Calculated properties

RPBE-D3//r2SCAN+rVV10 predicts that HF adsorbed on the hydroxylated (0001) surface of α-Al2O3 carrying 5.1 terminal and 5.1 bridging OH per nm² (coverage 0.73 per nm², intact) (remark: not checked against measurements; at best metastable, as a reacted form is lower in r2SCAN+rVV10) has an adsorption energy (negative if bound) of -0.73 eV.
DFT (r2SCAN) gives Pca2₁ Hf0.5Zr0.5O2 with Ba on 6.25% and Ta on 12.5% of the cation sites (stress-free, one quasi-random Hf13Zr13Ta4Ba2O64 cell) a mean static permittivity (at fixed strain) of 26.8, a static permittivity along the long axis a (at fixed strain) of 23.3, a static permittivity along b (at fixed strain) of 29.7 and a static permittivity along the polar axis c (at fixed strain) of 27.5.
r2SCAN ΔSCF on r2SCAN+rVV10 geometries predicts that a C atom (in C8H24N4Ta; bonded to 3 H and N; one of 8 alike) of reacted Ta(NMe2)5 (split into C8H24N4Ta (on Rh) and C2H6N (on Rh)) on clean Rh(111) (coverage 1.01 per nm²) (remark: not checked against measurements; other products may be lower; the hole is probably overscreened in this small cell; a charge-transfer final state, so the main line may lie higher) has a core-level C 1s binding-energy shift (relative to C bonded to 3 H and N in gaseous Ta(NMe2)5, after adding the adsorbate-free surface's work function) of 0.34 eV and a final-state (screening) part of the C 1s shift (relative to C bonded to 3 H and N in gaseous Ta(NMe2)5, after adding the adsorbate-free surface's work function) of -1.42 eV.
DFT (r2SCAN) predicts that Ge-doped wurtzite Al0.67Sc0.33N with Ge on 18.8% of cation sites and charge-compensating vacancies on 6.25% of cation sites (stress-free, one quasi-random Al20Sc16Ge9N48 cell, uniform polarization reversal through the layered hexagonal structure) (remark: the same calculation in r2SCAN+rVV10 missed its lab check; real films switch at far lower fields) has an intrinsic coercive field from the path's steepest slope (forward) of 16.6 MV/cm and an intrinsic coercive field from the path's steepest slope (backward) of 19.0 MV/cm.
harmonic transition-state theory on RPBE//rev-vdW-DF2 predicts that the reaction Al(CH3CH(CH2)CH3)2* + TiCpCl3* → Al(CH3CH(CH2)CH3)2Cl* + TiCpCl2* on Al-terminated Al3Ti(110) (remark: the program warned about an electronic state; a lower minimum lies just before the saddle) has a log10 of the forward rate constant in s⁻¹ (200 °C, per site at unit coverages) of 5.4, a log10 of the forward rate constant in s⁻¹ (300 °C, per site at unit coverages) of 6.4 and a log10 of the forward rate constant in s⁻¹ (400 °C, per site at unit coverages) of 7.1.
DFT (r2SCAN) gives H-covered NiSi(010) (MnP structure type), 7.0 H atoms nm⁻², random deposition followed by annealing (mean of 2 samples, 114 Å² surface cell) (remark: not checked against measurements) a fraction of reflected electrons that keep their in-plane wavevector of 0.45 and a fraction of electrons reflected into another band of 0.56.
ωB97M-V//ωB97X-D3(BJ) predicts that the gas-phase DEA reaction MoOClI + e⁻ → MoOI + Cl⁻ (remark: not checked against measurements) has a thermochemical threshold energy at 0 K of 0.86 eV.
hybrid DFT (HSE06) gives interstitial Au in monoclinic HfO2 (space group P21/c) (charge +2, spin 1/2, about Ci symmetry, nucleus: O with 3 Hf at 2.03 to 2.14 Å, 4.75 Å from the atom with the most spin, mean of 2 alike) (remark: this charge is never the stable one) a principal ¹⁷O hyperfine value (smallest in size) of -1.29 MHz, a principal ¹⁷O hyperfine value (middle in size) of -1.39 MHz, a principal ¹⁷O hyperfine value (largest in size) of -4.88 MHz and a core-polarization part of the isotropic ¹⁷O hyperfine coupling of 0.90 MHz.
r2SCAN+rVV10 on rescaled r2SCAN geometries gives migration of the O interstitial in WC (space group P-6m2) (remark: not checked against measurements; a lower path may have been missed) a migration barrier for diffusion in three dimensions (without zero-point energy) of 2.90 eV and a migration barrier for diffusion in three dimensions (with zero-point energy from r2SCAN) of 2.85 eV.
r2SCAN+rVV10 predicts that a surface N atom (bonded to 3 Al, and to Si of the adsorbate; 0.2 Å above the adsorbate-free surface's top heavy atom) beside reacted SiMe3Cl (split into C3H9Si (on Al and N) and Cl (on Al)) on clean AlN(10-10) surface (coverage 1.08 per nm²) (remark: other products may be lower) has a shortest bond length N-Al of 1.94 Å, a longest bond length N-Al of 1.95 Å and a bond length N-Si (to the adsorbate) of 1.78 Å.
ωB97M-V//r2SCAN+rVV10 predicts that SO2 adsorbate on a clean TiO2(101) substrate (anatase phase) (coverage 0.86 per nm², intact) (remark: not checked against measurements) has an adsorption energy (negative if bound) of -0.91 eV.
r2SCAN+rVV10 gives O adatom on a freestanding 2H-MoTe2 monolayer a most stable charge with Fermi level in mid gap of 0.00 e.
HSE06-D3(BJ)//r2SCAN+rVV10 predicts that the etch step (*Ge)(*GeH)2GeH + H2O(g) + H2O(g) → (*Ge)(*GeH)GeH(OH) + *GeH2 + H2O(g) (H2O breaking the Ge-Ge chain bond, with a second H2O as the proton's relay) on Ge(110), with one H on each top Ge atom (1.36 nm² cell) (remark: its k-points omit Γ, so the gap may be too wide) has a calculated gap of the thin slab with its surface states (before the step) of 2.47 eV, a highest occupied level of the slab (before the step, relative to vacuum) of -5.14 eV, a lowest unoccupied level of the slab (before the step, relative to vacuum) of -2.67 eV, a calculated gap of the thin slab with its surface states (at the transition state) of 2.38 eV, a calculated gap of the thin slab with its surface states (after the step, with any gaseous product gone) of 2.44 eV and a highest occupied level of the slab (after the step, with any gaseous product gone, relative to vacuum) of -5.34 eV.
scalar-relativistic PBE0 gives an isolated pair of neutral H and I atoms (lowest electronic state found, relative to the separate atoms) (remark: not checked against measurements) an interaction energy (0.25 Å apart) of 699.5 eV, an interaction energy (0.3 Å apart) of 470.2 eV, an interaction energy (0.35 Å apart) of 325.0 eV, an interaction energy (0.4 Å apart) of 231.3 eV, an interaction energy (0.45 Å apart) of 169.2 eV and an interaction energy (0.5 Å apart) of 127.0 eV.
r2SCAN ΔSCF on r2SCAN+rVV10 geometries gives a C atom (in C4H9S; bonded to 2 H and 2 C; the lower in binding energy of 2 such) of reacted BuSH (split into C4H9S (on Mo) and H (on Mo)) on clean Mo(110) (coverage 0.89 per nm²) (remark: not checked against measurements; other products may be lower) a core-level C 1s binding-energy shift (relative to C bonded to 2 H and 2 C in gaseous BuSH, 1.52 and 1.53 Å from its heavy neighbours, after adding the adsorbate-free surface's work function) of -1.21 eV, an initial-state part of the C 1s shift (relative to C bonded to 2 H and 2 C in gaseous BuSH, 1.52 and 1.53 Å from its heavy neighbours, after adding the adsorbate-free surface's work function) of 0.55 eV and a final-state (screening) part of the C 1s shift (relative to C bonded to 2 H and 2 C in gaseous BuSH, 1.52 and 1.53 Å from its heavy neighbours, after adding the adsorbate-free surface's work function) of -1.76 eV.
DFT (r2SCAN) gives Sn_W in a-W2C (mean over sites) (remark: not checked against measurements; a learned potential made the glass; only 1 site gave a value; sites were chosen for an easy hop of the host's atom) a barrier to hop into a neighbouring W vacancy of 0.75 eV and an activation energy of the vacancy hop relative to W's own (barrier difference less binding) of 0.36 eV.
r2SCAN with HSE06 band edges gives C on N's site in α-Si3N4 (space group P31c) (on the 2a site with 3 Si neighbours at a mean 1.73 Å) (remark: such peaks were too low in GaN; this method missed its lab check on levels) an emission peak if radiative (electron capture at charge 0) of 2.58 eV.
DFT (r2SCAN) gives a Ga atom (bonded to 4 O; 3.60 Å from the defect) at an O vacancy holding one H (charge +1; as H on metal; the missing O was bonded to 1 In and 3 Zn; nearest metals Zn at 1.7 Å, Zn at 1.9 Å, In at 2.2 Å, Zn at 2.5 Å and Ga at 3.6 Å) in amorphous In-Ga-Zn oxide (In:Ga:Zn = 1:1:4) (remark: not checked against measurements; a learned potential made the glass; without the cell's charged background, about 0.2 eV higher per unit of positive charge; with the core hole its sign may differ) an initial-state Ga 1s binding-energy shift (relative to its element's mean in the defect-free film) of -0.48 eV and an initial-state Ga 1s binding-energy shift (relative to the same atom without the defect) of 0.08 eV.
r2SCAN ΔSCF on r2SCAN+rVV10 geometries gives an F atom (in F5W; bonded to W; one of 5 alike) of reacted WF6 (split into F5W (on O) and F (on Si)) on dried amorphous SiO2, with strained, exposed Si and 1.4 free OH per nm² (coverage 0.69 per nm²) (remark: not checked against measurements; one small patch, and a learned potential made the glass; the surface is metastable, as it has a lower form; other products may be lower; less sure, as electrons probably drifted into a level that the hole pulls down) a core-level F 1s binding-energy shift (relative to F bonded to W in gaseous WF6) of -1.38 eV and a final-state (screening) part of the F 1s shift (relative to F bonded to W in gaseous WF6) of -0.91 eV.
PBEsol + Landauer transport predicts that Mo segregated at the fcc Ir Σ5 (210)[001] symmetric tilt GB (substituting for Ir, 6.05 solute atoms per nm²) (remark: the same calculation in r2SCAN missed its lab check on pure metals' clean boundaries; may not be converged) has a specific resistance added to the clean boundary's of 0.49 fΩ m², a specific resistance of 0.938 fΩ m², a mean electron reflection probability of 65.9 % and a Landauer conductance per area of 0.7032 ×10¹⁵ S/m².
transition-state theory on rev-vdW-DF2//r2SCAN+rVV10 gives the reaction Ru(tmm)(CO)3 → Ru(tmm)(CO)2* + CO (Ru(tmm)(CO)3 = tricarbonyl(trimethylenemethane)ruthenium) at a full inhibitor layer of butylphosphonic acid (bound by BuPO3H2 + H* → PC4H10O3* + H2; 5.1 per nm²), less one molecule per cell, on 2×1-reconstructed Si(100) with both atoms of each dimer terminated by one H apiece (1.18 nm² cell, gas at 10 Pa) (remark: not checked against measurements; from a constrained structure, not a true saddle; with estimated vibrations) a log10 of the rate constant of the reaction from the adsorbed state in s⁻¹ (250 °C) of -45.6.
DFT (r2SCAN) predicts that polar Pca2₁ HfO2 containing Co on 6.25% of cation sites together with compensating O-site vacancies on 3.12% of O sites (stress-free, one quasi-random Hf30Co2O62 cell, single domain, axis 1 the long one and 3 along the polarization as counted from fluorite) (remark: not checked against measurements) has an elastic constant C11 of 343 GPa, an elastic constant C22 of 379 GPa, an elastic constant C33 of 391 GPa, an elastic constant C23 of 126 GPa, an elastic constant C13 of 104 GPa and an elastic constant C12 of 129 GPa.
r2SCAN ΔSCF on r2SCAN+rVV10 geometries gives a surface W atom (bonded to 10 W, and to O of the adsorbate; level with the adsorbate-free surface's top heavy atom; one of 2 alike) beside reacted acetic acid (split into C2H4O (on W) and O (on W)) on clean W(110) (coverage 0.88 per nm²) (remark: its lab check passed, but had no case like this; other products may be lower) a core-level W 4f7/2 binding energy (from the Fermi level, calibrated to one measured line) of 31.31 eV, a core-level W 4f7/2 binding-energy shift (relative to the substrate's own line) of -0.08 eV, an initial-state part of the W 4f7/2 shift (relative to the substrate's own line) of 0.04 eV and a final-state (screening) part of the W 4f7/2 shift (relative to the substrate's own line) of -0.12 eV.
ωB97M-V//ωB97X-D3(BJ) predicts that the gas-phase dissociation WCp(CO)⁺ → WCp + CO⁺ (remark: not checked against measurements; a ground state's spin is unsure; a structure keeps a stray imaginary mode) has a dissociation energy at 0 K of 10.04 eV.
PBEsol on HSE06 geometries gives Pt on Zn's site in wurtzite ZnO (space group P63mc) (charge +2, spin 1, about C3v symmetry, nucleus: Pt with 5 O at 2.00 to 2.03 Å, part of the defect and with the most spin) (remark: transition-metal guests' couplings missed their lab check; the ground state is unsure; much of the isotropic part may be the PAW potential's error; the orbital term is left out, and may be large) an isotropic ¹⁹⁵Pt hyperfine coupling a of -722 MHz.
DLPNO-CCSD(T)/CBS//B3LYP-D4 plus ωB97M-V/SMD solvation gives the hydrolysis of the Si-Si bond in Si(OH)3-SiH3 (a cluster model of silicon) in aqueous solution (2 further explicit waters, in pure water, associative path) (remark: this method missed its lab check; in ωB97M-V/SMD it lies below a neighboring minimum, so is no barrier from that side) a Gibbs energy of the first transition state relative to the separated reactants (Si-O forms and 2 H transfers, 25 °C) of 107.9 kJ/mol, a Gibbs energy of the second transition state relative to the separated reactants (H transfer, 25 °C) of 102.9 kJ/mol and a Gibbs energy of the fourth transition state relative to the separated reactants (H transfer, 25 °C) of 100.7 kJ/mol.
r2SCAN+rVV10 predicts that the reaction Si-OH + H2O → Si-OH + H2O of one molecule with one Si-OH bond in SiO2 (amorphous, Si:OH = 6:1, model formula Si36O75H6) (at one 1.6 Å bond picked as typical, with the attacked Si bonded to 4 O, and the leaving O to 1 H and 1 Si at an angle of 126° to the bond, before the molecule comes) (remark: the glass is a bond-switching model) has a Bader charge of the attacked Si of 3.26 e and a Bader charge of the leaving O of -1.46 e.
ωB97M-V/C-PCM//B3LYP-D4 gives HF-mediated Si–N bond cleavage in the Si(NH2)2(OH)-NHSiH3 cluster model of SiN_x in water (3 further explicit waters, etchant at 1 mol/L, an alternative to the lowest path found, associative path) (remark: this method missed its lab check; ωB97M-V's Si-N barriers are far below those from measured etch rates) a Gibbs energy barrier at 25 °C (largest rise from the reactants or any minimum reached first) of 63.7 kJ/mol.
RPBE//rev-vdW-DF2 gives an adlayer of CHC on Ni(111) (0.85 nm² cell) (remark: not checked against measurements; the surface itself rearranges) a mean formation energy per adsorbate (8.3 per nm², against CH4(g) and H2(g)) of 3.91 eV and a mean formation energy per adsorbate (9.4 per nm², against CH4(g) and H2(g)) of 4.31 eV.
optB88-vdW//rev-vdW-DF2 gives Rh2Si (101) (space group Pnma) (outer planes as cut: Rh/Rh/Si/Si at depths of 0.0/0.2/0.5/1.5 Å, axes: 5.5 × 3.9 × 7.4 Å) (remark: not checked against measurements) a surface energy of 2.36 J/m2.
r2SCAN+rVV10 gives GaI3 adsorbed on bare Cu(111) (coverage 1.14 per nm², intact) (remark: partly dissociated, with a bond stretched by over 18%; at best metastable, as a reacted form is lower in r2SCAN+rVV10) a net Bader charge on the adsorbate of -0.64 e and a work function change on adsorption of -0.79 eV.
PBEsol on rescaled r2SCAN geometries predicts that a free-standing 1.14 nm thick (001) film of TaP (space group I41md) (8 atomic layers, unlike faces with the top one Ta-terminated, 300 K, current along the more conductive in-plane <100> axis) (remark: not checked against measurements; functionals differ widely on its moments) has a ballistic conductance per width (Fermi level shifted by -0.2 eV) of 9.30 G₀/nm, a ballistic conductance per width (Fermi level shifted by -0.1 eV) of 10.4 G₀/nm, a ballistic conductance per width (Fermi level shifted by +0.1 eV) of 9.28 G₀/nm and a ballistic conductance per width (Fermi level shifted by +0.2 eV) of 7.54 G₀/nm.